NiAs-type MoN (P6$_3$/mmc), -1.5% uniaxial strain parallel to [0001] | PET-OMAD-S (machine-learned potential) | E$_{strained}$ − E$_{unstrained}$: 3.705 meV per atom | uniaxial stress (+ tensile, − compressive): -8.222 GPa
trigonal F18 Fe6 Li1 Na2 (P321) | PBE+U | unit-cell edge length a: 9.055 Å | c-axis length: 4.640 Å